Task: estimate the optB86b-vdW+U result for Rb2MnI4 in I4/mmm.
Answer: largest spin moment on one atom 4.587 μB

Q: What does rMS-RPBEl give for orthorhombic CuO₂SSi in Pmc2₁, No. 26 (at 4 GPa) (remark: doubtful: the k-mesh, or the interpolation on it, may be too coarse)?
A: The largest spin moment on one atom is 0.258 μB.

Task: estimate the DFT-HSE06 result for rhombohedral Ga₃GdO₆ in R3, No. 146 (+2.4% uniaxial strain along [0001]).
Answer: largest spin moment on one atom 6.912 μB, energy relative to the unstrained cell 4.099 meV/atom and uniaxial stress, positive in tension 5.088 GPa

Task: estimate the TASK result for orthorhombic Li₃O₄Rh in Cmmm, No. 65 (-1% biaxial strain in the (010) plane).
Answer: largest spin moment on one atom 1.064 μB

Task: estimate the TASK result for rhombohedral AgCuF₆ in R-3, No. 148.
Answer: largest spin moment on one atom 0.094 μB

Q: What does rVV10+U give for rhombohedral EuSeSnTe in R-3m, No. 166?
A: The largest spin moment on one atom is 6.712 μB.

Task: estimate the r2SCAN+SOC result for rhombohedral F₆KRh in R-3, No. 148.
Answer: largest spin moment on one atom 1.244 μB and largest orbital moment on one atom, in size 0.014 μB

Task: estimate the WC result for tetragonal MnO₆SnSr₂ in I4/m, No. 87 (+2.4% biaxial strain in the (001) plane).
Answer: largest spin moment on one atom 2.645 μB

Task: estimate the DFT-PBEsol result for orthorhombic MgO₃V in Cmcm, No. 63 (-1% uniaxial strain along [001]).
Answer: largest spin moment on one atom 0.753 μB, energy relative to the unstrained cell 0.836 meV/atom and uniaxial stress, positive in tension -1.926 GPa

Q: What does rVV10+SOC give for Ca2MnTeO6 in Fm-3m (remark: not the ground state)?
A: The largest spin moment on one atom is 4.343 μB and the largest orbital moment on one atom, in size is 0.002 μB.

Task: estimate the HSE06+D3 result for monoclinic BrSeV in P2₁/m, No. 11 (at 6 GPa).
Answer: largest spin moment on one atom 2.072 μB

Q: What does TASK give for NaLi2MoF6 in R-3 (-3% uniaxial strain along [0001])?
A: The largest spin moment on one atom is 2.709 μB.

Task: estimate the r2SCAN+rVV10 result for rhombohedral NiO₃Sn in R-3, No. 148 (-0.75% uniaxial strain along [11-20]).
Answer: largest spin moment on one atom 1.694 μB

Task: estimate the HSE12s result for BaRhSiO6 in P312.
Answer: largest spin moment on one atom 1.356 μB

Q: What does LDA (VWN) give for tetragonal Al₂Mn₃Nb in P4/mmm, No. 123 (remark: doubtful: the result may owe much to the strain of another method's geometry)?
A: The largest spin moment on one atom is 2.649 μB.

Q: What does DFT-HSE06 give for rhombohedral CrF₆Rb in R-3, No. 148 (-3.6% biaxial strain in the (0001) plane, other dimensions held)?
A: The largest spin moment on one atom is 0.899 μB, the energy relative to the unstrained cell is 4.752 meV/atom and the mean in-plane stress, positive in tension is -1.169 GPa.

Q: What does PBEsol+SOC give for rhombohedral H₆MnNa₃ in R-3, No. 148?
A: The largest spin moment on one atom is 2.096 μB and the largest orbital moment on one atom, in size is 0.055 μB.

Task: estimate the r2SCAN+rVV10 result for rhombohedral CoCr₂O₆Sn in R3, No. 146.
Answer: largest spin moment on one atom 2.588 μB

Q: What does r2SCAN+rVV10 give for VClBr3 in Pmn21 (at 1 GPa)?
A: The largest spin moment on one atom is 0.973 μB.

Task: estimate the DFT-HSE06 result for trigonal As₆C₆FeMn₂ in P-31m, No. 162.
Answer: largest spin moment on one atom 4.498 μB

Q: What does PBEsol+U+SOC give for beta-As₂Co₂O₇ in C2/m, No. 12 (at 5 GPa)?
A: The largest spin moment on one atom is 2.743 μB and the largest orbital moment on one atom, in size is 0.168 μB.

Q: What does DFT-HSE06 give for monoclinic Mn₅S₄Se in Cm, No. 8 (remark: not the ground state)?
A: The largest spin moment on one atom is 4.563 μB.

Q: What does DFT-r2SCAN give for monoclinic Mn₂S₃TeZn₂ in Pm, No. 6?
A: The largest spin moment on one atom is 4.252 μB.

Q: What does rVV10 give for monoclinic Ga₂NiS₄ in C2/m, No. 12?
A: The largest spin moment on one atom is 1.203 μB.